Calculated properties

NaBa3N (P63/mmc) (+3% shear strain between [0001] and [1-100]) was studied in DFT-r2SCAN (remark: doubtful: the cell may not be fully relaxed), where its shortest Na–neighbor distance in the first coordination shell equals 4.267 Å and its maximum distance from Na to its first-shell neighbors equals 4.604 Å. Na6LiAgS4 (C2/m) was studied in DFT-PBEsol, where its shortest Na–neighbor distance in the first coordination shell equals 2.739 Å and its maximum distance from Na to its first-shell neighbors equals 3.484 Å. Within DFT-PBE, AgNaS (Pnma, #62) (at 2 GPa) (remark: doubtful) is found to have a shortest Na–neighbor distance in the first coordination shell of 2.836 Å.